Calculated properties

We ran r²SCAN+rVV10//PBE0-D3(BJ) on the gas-phase reaction Co(iPr-amd)2 → Co(iPr-amd)(CH3) + CH3CH(CH3)NC(CH3)NCHCH3 (iPr-amd: N,N'-diisopropylacetamidinate) (remark: the same calculation in ωB97M-V missed its lab check on main-group barriers; the saddle lies below the separated products) and found that its activation enthalpy at 298 K (one step) is 187.7 kJ/mol.
When the gas-phase protolysis NbCl5 + H2O2 → Nb(OOH)Cl4 + HCl is calculated with PW6B95-D3(BJ)//ωB97X-D3(BJ) (remark: the same calculation in ωB97M-V missed its lab check on activation energies), the enthalpy barrier at 298 K with respect to the free reactants on the singlet potential energy surface is 17.6 kJ/mol.
When the gas-phase reaction HfCp(NMe2)3 + NH3 → Hf(NH2)(NMe2)3 + CpH is calculated with PBE0-D3(BJ) (remark: not checked against measurements; the barrier from the reactants' complex may be much higher), the one-step barrier height in enthalpy at 298 K with respect to the free reactants is 108.4 kJ/mol and the entropy of the transition state relative to the separated reactants at 298 K and 1 bar, single step is -148 J/(mol K).
When the gas-phase reaction B(NEt2)3 → BH(NEt2)2 + EtN=CHMe is calculated with ωB97M-V//PBE0-D3(BJ) (remark: not checked against measurements), the enthalpy of activation at 298 K (one step) is 278.4 kJ/mol, the ΔG‡ (298 K, 1 bar), one step is 273 kJ/mol, the ΔG‡ (500 K, 1 bar), one step is 269 kJ/mol and the ΔG‡ (700 K, 1 bar), one step is 265 kJ/mol.